La-doped wurtzite AlN with La on 16.7% of cation sites, uniform switching path through layered-hexagonal, (0001) film, ε_biax = +3%, one quasirandom Al40La8N48 cell / r2SCAN+rVV10 / average volume per cation in the transition-state structure 23.10 Å^3 / axial ratio c/a of the saddle-point configuration 1.428 / calculated band-gap energy (at the transition state) 2.49 eV
cubic Al3Sc in Pm-3m, No. 221, helium interstitial migration, at 1 bar He, assuming a dilute solution and no compound formation / PBEsol + harmonic transition-state theory on rescaled r2SCAN geometries and vibrations (remark: not checked against measurements) / log₁₀ of the permeability Φ (atoms m⁻¹ s⁻¹) at 100 °C -35.1 / log₁₀ of the permeability Φ (atoms m⁻¹ s⁻¹) at 400 °C -12.1 / log₁₀ of the permeability Φ (atoms m⁻¹ s⁻¹) at 800 °C -1.4